Calculated properties

At the DD-PBE0 on HSE06 geometries level, Na on the Ga site (Na_Ga) in wurtzite GaN (P6₃mc, hexagonal) (charge 0, spin 1, about Cs symmetry, nucleus: Na with 4 N at 2.18 to 2.25 Å, part of the defect, 2.25 Å from the atom with the most spin) shows a ²³Na NQCC of -5.38 MHz and a Voronoi spin population of the atom of 0.047 electrons.